Simulation summary

* bare Co(0001) surface, reaction C2H3O2* → C2H3O* + O* at a full inhibitor layer of acetic acid (bound by AcOH → C2H3O2* + ½ H2; 6.8 per nm²), 1.47 nm² cell: transition-state theory on r2SCAN+rVV10 (remark: this method missed its lab check on layers' densities and losses; faster ways of decomposing weren't searched; other bonds change too; the product can fall back, so it assumes a further step that takes 1 s; the products may lie far above their lowest places) base-10 logarithm of the per-site net rate in s⁻¹ at 150 °C, assuming no competing reactions -13.1, base-10 logarithm of the per-site net rate in s⁻¹ at 250 °C, assuming no competing reactions -10.6, base-10 logarithm of the per-site net rate in s⁻¹ at 350 °C, assuming no competing reactions -8.9, base-10 logarithm of the per-site net rate in s⁻¹ at 450 °C, assuming no competing reactions -7.7
* RP Sr3Hf2O7, (001) film at 0% biaxial strain, space group Cmc21: DD-PBE0 on r2SCAN+rVV10 geometries (remark: not checked against measurements) calculated band-gap energy 6.51 eV
* amorphous Si36F8O68 representing fluorosilicate glass (SiOF) with 7 at.% F, one H2O molecule, at one cell's lowest site, centred 2.85 Å from the nearest atom of the undisturbed glass, closest contact H to F 1.93 Å, at rest: r2SCAN+rVV10 (remark: the glass is a bond-switching model) molecular Bader charge 0.00 e, longest intramolecular bond length 0.968 angstrom, maximum displacement d_max of any glass atom 0.18 angstrom, strain energy stored in the glass 0.08 eV
* β-Si3N4, O–vacancy defect pair (O_N–V_N), charge +1, spin 1/2, on the N site with 3 Si at a mean 1.73 Å and the N site with 3 Si at a mean 1.74 Å, about Cs symmetry, nucleus: N with 3 Si at 1.75 to 1.77 Å, 3.89 Å from the atom with the most spin: HSE (remark: this charge is never the stable one) isotropic ¹⁴N hfcc 2.73 MHz, ¹⁴N anisotropic hyperfine constant b (A∥ = a + 2b) 0.30 MHz, ¹⁴N NQCC -2.55 MHz, asymmetry parameter η 0.29, net unpaired spin inside the atomic Voronoi polyhedron 0.003 electrons, Ns↑ − Ns↓ in the atom's PAW sphere 0.001 electrons
* hydrogen interstitial (H_i) in amorphous In-Zn oxide with In:Zn = 1:5: HSE06 (relaxed in HSE06) (remark: a learned potential made the glass; not checked against measurements; the RPA puts such levels lower in energy) site-to-site standard deviation of the charge transition level ε(+1/-1) with the -1 state restricted to the hydride 0.24 eV
* pristine RuAl (110) facet, surface Ru atom (bonded to 6 Al and 4 Ru, and to F of the adsorbate; level with the adsorbate-free surface's top heavy atom) beside reacted HF (split into F (on Al and Ru) and H (on Ru)), coverage 1.00 per nm²: PBEsol ΔSCF on r2SCAN+rVV10 geometries (remark: its lab check passed, but had no case like this; other products may be lower) Ru 3d5/2 chemical shift referenced to the substrate's own Ru 3d5/2 line -0.14 eV
* the gas-phase dissociative electron attachment e⁻ + LiCl → Li⁻ + Cl: r2SCAN-D4//ωB97X-D3(BJ) (remark: not checked against measurements) 0 K thermochemical threshold energy 4.28 eV
* Si–Si bond cleavage by HF in water at the (100)-like SiF2-Si edge site of the H-terminated Si10 cage cluster, 3 further explicit waters, etchant at 1 mol/L, associative path: PBE0-D3(BJ)/SMD//B3LYP-D4 (remark: this method missed its lab check; in ωB97M-V/SMD it lies below a neighboring minimum, so is no barrier from that side) Gibbs free energy of the first transition state (Si-F bond formation and H transfer) relative to the separated reactants at 25 °C 37.5 kJ/mol
* gas-phase dissociative ionization e⁻ + Mg(NH2)(OiPr) → Mg(OiPr)⁺ (rearranged) + NH2 + 2 e⁻: ωB97M-V//ωB97X-D3(BJ) (remark: not checked against measurements) 0 K thermochemical threshold energy 10.64 eV
* loss of one H atom from adsorbed CH3C(CH2)OH to the Ir(111) surface, leaving CH3C(CH)OH* and H*: rev-vdW-DF2 (remark: not checked against measurements) ΔE_rxn (species adsorbed separately) -0.05 eV
* adsorbed SiCl3OH on Si-terminated tetragonal MoSi2(112): detailed balance with unit sticking on rev-vdW-DF2 (remark: this method missed its lab check on binding energies) desorption rate constant at 200 °C, log10(k/s⁻¹) 11.6, desorption rate constant at 300 °C, log10(k/s⁻¹) 12.5, desorption rate constant at 400 °C, log10(k/s⁻¹) 13.0
* surface reaction H2O(ads) + O(ads) → 2 OH(ads) on Ni/Si-terminated NiSi(111): r2SCAN+rVV10//rev-vdW-DF2 (remark: not checked against measurements) ΔE_rxn (species adsorbed separately) -0.93 eV
* near-interface hydrogen interstitial in Al2O3/4H-SiC(0001), 4.8 Å into the 4H-SiC from interface 2, the C face, (000-1), of 4H-SiC against Al2O3, bonded to 1 C + 1 Si at charge +1, bonded to 3 Si at charge -1: TASK (remark: one site in one model; a metastable level in HSE06; the same calculation in HSE06 missed its lab check) +1/0 CTL referenced to the 4H-SiC VBM 2.17 eV, 0/-1 CTL referenced to the 4H-SiC VBM 0.71 eV
* initially bare Pt(111), after adsorbing 1.2 Cl per nm², 0.80 nm² cell: r2SCAN+rVV10 (remark: r2SCAN+rVV10's magnetism here may be an artefact) mean QTAIM (Bader) atomic charge in the starting surface, surface Pt subsequently bonded to 1 added Cl -0.05 e, mean net atomic charge (Bader) after modification, surface Pt with 1 added Cl neighbours 0.06 e, initial mean bond distance to back-bonded Pt neighbours, intact bonds, for surface Pt that takes up 1 added Cl 2.782 angstrom, mean Pt–Pt back-bond length after modification, intact back bonds of surface Pt bonded to 1 added Cl 2.813 angstrom
* amorphous SiO2 with 4.1 OH groups/nm², O atom (in a molecule with no bond to the surface; bonded to H and C; donating an H bond to O) of intact adsorbed CF3COOH, coverage 0.69 per nm²: PBEsol ΔSCF on r2SCAN+rVV10 geometries (remark: not checked against measurements; one small patch, and a learned potential made the glass; the surface is metastable, as it has a lower form) O 1s BE shift (ref. O bound to H and C in CF3COOH gas) -1.32 eV
* oxygen interstitial (O_i) in amorphous In-Ga oxide with In:Ga = 1:2, at a site where it rests at charge 0 as a peroxide ion, with O bonded to Ga at 1.88 Å, Ga at 2.12 Å, and O bonded to Ga at 2.00 Å, Ga at 2.01 Å, Fermi level at the conduction band minimum, against ½O2: DD-PBE0 (remark: a learned potential made the glass; not checked against measurements, and a related check on crystals missed; one site in one model) E^f (q = 0) 1.07 eV
* Σ43 (761)[-111] symmetric tilt grain boundary in bcc Mo: r²SCAN largest cavity radius, center to nearest nucleus 2.02 angstrom
* reaction CN* → C* + N* on Al-terminated θ-CuAl2(001): rev-vdW-DF2 (remark: not checked against measurements; the surface itself rearranges) ΔE_rxn (species adsorbed separately) -0.84 eV
* gas-phase dissociative ionization e⁻ + GaCl3(NMe3) → GaCl3 + NMe3⁺ + 2 e⁻: B2GP-PLYP-D3(BJ)//ωB97X-D3(BJ) (remark: not checked against measurements) 0 K thermochemical threshold energy 9.47 eV
* amorphous InGaZnO4 of low density (5.24 g/cm³), O atom (bonded to 2 In and 1 Ga at 1.83 to 2.10 Å), defect-free, quenched sample 8: r²SCAN (remark: such values missed their lab check; a learned potential made the glass) C_Q (e²qQ/h) of ¹⁷O 5.37 MHz, electric field gradient asymmetry parameter 0.42
* B substituting for Si at the coincidence interface of B20 CoSi(001) with Ti-terminated TiN(111), one solute atom per 1.15 nm², matched at 6:15 surface cells, rotated by 0°, TiN strained by 1.5% and -2.4%: GGA-PBEsol (remark: the same calculation in r2SCAN missed its lab check; an idealized interface, with no sites tried inside the TiN; the interface was relaxed in a higher electronic state; the conductor would break within itself first) Δ(2γ_int) per solute atom in the Rice-Wang model, solute on the TiN fracture surface (negative = embrittling) 3.07 eV
* asymmetric 61.9° grain boundary (1 -5 5)/(-7 -1 1) (Σ17) in CsCl-type NiAl: GGA-PBEsol (remark: not checked against measurements) grain boundary energy 1.12 J/m²
* antiparallel bilayer of SnSe2 on ZrSe2 with its upper layer shifted 7/12 of the cell's long diagonal from AbC CbA stacking, sites lettered from the bottom, anions in capitals, strained to a common lattice, AbC AcB is at 1/3: r2SCAN+rVV10 (remark: not checked against measurements) stacking energy with respect to AbC AcB 18.25 meV per unit cell, distance from the top atomic plane of the lower layer to the bottom atomic plane of the upper layer 3.237 angstrom, potential step (top vacuum minus bottom vacuum) -16.8 mV
* gas-phase reaction WCl5(thf) → WCl5 + THF, thf: tetrahydrofuran: ωB97M-V//PBE0-D3(BJ) (remark: this method missed its lab check; spin-orbit coupling is treated only roughly) BDE_298 99.6 kJ/mol, Gibbs free energy change of the reaction at 298 K and 1 bar 47 kJ/mol, Gibbs free energy change of the reaction at 500 K and 1 bar 11 kJ/mol, Gibbs free energy change of the reaction at 700 K and 1 bar -24 kJ/mol